At the HSE06 on r²SCAN geometries level, an In atom (bonded to 5 O; to 6 O without the defect; 2.45 Å from the defect) at an O vacancy (charge +2; the missing O was bonded to 1 In, 1 Ga and 2 Zn; nearest metals Zn at 2.4 Å, In at 2.5 Å, Zn at 2.7 Å, Zn at 2.9 Å and Ga at 3.0 Å) in non-crystalline In–Ga–Zn oxide with [In]:[Ga]:[Zn] = 1:1:2 (remark: such values missed their lab check, which had only other elements; a learned potential made the glass; includes a lasting rearrangement of the glass; the sign means little, as η is near 1) shows a ¹¹⁵In quadrupolar coupling constant C_Q of -285 MHz. At the ωB97M-V//ωB97X-D3(BJ) level, the EI fragmentation Zr(SiH3)4 + e⁻ → [SiH3]⁺ + Zr(SiH3)3 + 2e⁻ (gas phase) (remark: not checked against measurements) shows a thermochemical threshold Eth(0 K) of 10.26 eV. At the r²SCAN+rVV10 level, an unsupported (011) nanosheet comprising 8 cationic layers of m-HfO2 (P21/c) (with 3 × (O replaced by 2 F) on each face per 37 Å² cell) (remark: not checked against measurements) shows a longitudinal surface stress along the 5.09 Å edge of the surface cell (negative if compressive) of 0.48 N/m, a surface stress τ transverse to the 5.09 Å unit-cell edge (τ > 0 tensile) of 0.11 N/m and a magnitude of the surface stress fxy (x along the 5.09 Å cell edge) of 1.42 N/m. According to r²SCAN-D4/SMD//B3LYP-D4, hydrolytic Si–O bond scission in water for the SiH2(OH)–OSiH3 cluster model of hydrogen silsesquioxane (HSQ) (3 further explicit waters, in pure water, associative path) (remark: this method missed its lab check; the change with temperature is unreliable) has a log10 of the per-bond transition state theory rate in s⁻¹ at 80 °C in pure H2O of 1.0 and a log10 of the per-bond transition state theory rate in s⁻¹ at 160 °C in pure H2O of 1.5. At the PBEsol + Boltzmann transport with electron-phonon scattering level, L12 VRh3 (remark: the same calculation in r2SCAN missed its lab check on Hall coefficients for a constant mean free path) shows an ordinary low-field Hall coefficient RH at 295 K (negative for electrons) of 3.34 ×10⁻¹⁰ m³/C and a phonon-limited Hall mobility μH at 295 K of 33 cm²/(V s). According to GGA-PBEsol, ruthenium at the coincidence-lattice interface of molybdenum (110) with the aluminum-terminated (0001) face of α-phase Al2O3 (one solute atom per 0.77 nm², matched at 11:4 surface cells, rotated by 7.1°, Al2O3 strained by 2.4% and -3.9%) (remark: not checked against measurements; an idealized interface, with no sites tried inside the Al2O3; the cell's two interfaces act on each other across the thin layer) has a segregation energy at the most stable site, relative to a substitutional site in bulk Mo (negative = favorable segregation) of -0.84 eV. At the RPBE//r²SCAN+rVV10 level, the reaction Hacac → acac* + H* (by O-H scission; Hacac = acetylacetone (enol)) on clean Co(0001) (0.84 nm² cell) (remark: r2SCAN+rVV10 missed its lab check on barriers) shows an activation barrier relative to the adsorbed state of 0.76 eV and a TS energy relative to separated reactants of 1.58 eV. According to DD-PBE0, a-In-Zn-O (In:Zn = 1:5) containing an O_i defect (at a site where it rests at charge 0 as a peroxide ion, with O bonded to In at 2.16 Å, In at 2.21 Å, and O bonded to Zn at 1.97 Å, Zn at 2.00 Å) (remark: a learned potential made the glass; not checked against measurements, and a related check on crystals missed; a single hole may be bound too weakly; one site in one model; a lower form of another sort isn't counted) has a (0/-) CTL below the CBM of 0.73 eV, a (-/2-) CTL below the CBM of 1.43 eV, a (0/-) CTL above the VBM of 1.96 eV and a (-/2-) CTL above the VBM of 1.26 eV.